Calculated properties

Crystal; Space group; Case; Theory; Remark; Result
AgZnAlF6; P-31c; Sr on Ag's site; DFT-HSE06; further charges may be stable; "(+/0) level relative to the valence band maximum 4.44 eV; (+/0) level's depth below the conduction band minimum 0.21 eV"
monoclinic hafnium dioxide; -; complex formed by the O self-interstitial and W replacing Hf; PBE0; W_Hf–O_i(-2) is lower with its parts further apart; (-/2-) level relative to the valence band maximum 4.80 eV